TASK run on an O vacancy near the interface of amorphous ZrO2 on amorphous Al2O3, 5.2 Å into the amorphous Al2O3 from interface 1 (remark: one site in one model; shallow levels aren't counted; a nearby site is lower; a lower state of another sort isn't counted; a lower structure may be missing) finished: q(E_F = E_VBM), a-ZrO2 = 2 e, thermodynamically stable charge state for E_F at the a-ZrO2 CBM = 0.00 e